Calculated properties

As measured, ZnTe (F-43m) has an electron affinity of 3.5 eV (approximate value).
Q: What does HSEsol give for the (110) surface of ZnTe in F-43m (13.1 Å film)?
A: The conduction band minimum below the vacuum level is 3.47 eV.

Q: What does HSE06@PBE give for a sheet of LiOH in P4/nmm (3 layers)?
A: The conduction band minimum below the vacuum level is 0.86 eV.

Q: What does PW91 give for a 2D slab of Ge2TeSe?
A: The conduction band minimum below the vacuum level is 3.39 eV.

Q: What does PBEsol give for a (110)-oriented slab of Ba2YNbO6 (roughly 9 angstroms thick)?
A: The conduction band minimum below the vacuum level is 2.96 eV.

Q: What does LDA give for a 2D slab of SbScSeTe2 in R3m, No. 160 (number of layers: 2) (remark: doubtful)?
A: The conduction band minimum below the vacuum level is 3.45 eV.

Task: estimate the HSE06 result for a 2D slab of PbBrCl.
Answer: conduction band minimum below the vacuum level 4.00 eV

Task: estimate the BLYP result for the (010) surface of MgLa2TiO6 in P21/c (11.1 Å film).
Answer: conduction band minimum below the vacuum level 2.69 eV

Task: estimate the HSE06 result for a 2D slab of ZnBi2Se4.
Answer: conduction band minimum below the vacuum level 4.43 eV

Q: What does rev-vdW-DF2 give for a 2D slab of WTeSe in C2/m, No. 12 (1L nanosheet)?
A: The conduction band minimum below the vacuum level is 3.56 eV.

Q: What does PBEsol give for a (100)-oriented SnSiO4 surface in Pmn2_1, No. 31 (7.5-Å-thick slab) (remark: doubtful: the cell's symmetry or starting geometry may have kept it from a lower structure)?
A: The conduction band minimum below the vacuum level is 6.05 eV.

Task: estimate the HSE03 result for the (010) surface of Ga3AlSb4 in Cm (10.8 Å film).
Answer: conduction band minimum below the vacuum level 3.99 eV

Task: estimate the PBE+D3(BJ) result for a (0001)-oriented β-Sn3N4 surface (8.6-Å-thick slab).
Answer: conduction band minimum below the vacuum level 5.64 eV